With r²SCAN with the coupling to phonons, we obtain for tetragonal TiNb2C3 (space group I4/mmm, #139) a Sommerfeld coefficient γ in r2SCAN of 7.64 mJ/(mol K²). With r²SCAN with the coupling to phonons, we obtain for trigonal Ta3B2S3 (space group P3m1, #156) a Sommerfeld coefficient γ in r2SCAN of 5.10 mJ/(mol K²). Calculations on ScZr2N3 (space group P-3m1) with r²SCAN with the coupling to phonons yield a Sommerfeld coefficient γ in r2SCAN of 6.18 mJ/(mol K²). Calculations on rhombohedral La2Pd5Au12 (space group R-3m, #166) with r²SCAN with the coupling to phonons yield a Sommerfeld coefficient γ in r2SCAN of 20.18 mJ/(mol K²). With r²SCAN with the coupling to phonons, we obtain for cubic HfTa3Nb4 (space group Im-3m, #229) a Sommerfeld coefficient γ in r2SCAN of 67.81 mJ/(mol K²). Calculations on orthorhombic Ta3B4 (space group Immm, #71) with r²SCAN with the coupling to phonons yield a Sommerfeld coefficient γ in r2SCAN of 5.43 mJ/(mol K²). With r²SCAN with the coupling to phonons, we obtain for Mg2AgB3 (space group P-3m1) a Sommerfeld coefficient γ in r2SCAN of 4.11 mJ/(mol K²). Calculations on Ac3Pd4 (space group R-3) with r²SCAN with the coupling to phonons yield a Sommerfeld coefficient γ in r2SCAN of 12.36 mJ/(mol K²). With r²SCAN with the coupling to phonons, we obtain for tetragonal ErPtGa5 (space group P4/mmm, #123) a Sommerfeld coefficient γ in r2SCAN of 8.25 mJ/(mol K²). Calculations on monoclinic Zr6N5 (space group C2/m, #12) with r²SCAN with the coupling to phonons yield a Sommerfeld coefficient γ in r2SCAN of 17.72 mJ/(mol K²). With r²SCAN with the coupling to phonons, we obtain for Mg3B4O (space group R-3m) a Sommerfeld coefficient γ in r2SCAN of 5.49 mJ/(mol K²). With r²SCAN with the coupling to phonons, we obtain for trigonal HfNb5 (space group P-3m1, #164) a Sommerfeld coefficient γ in r2SCAN of 61.72 mJ/(mol K²).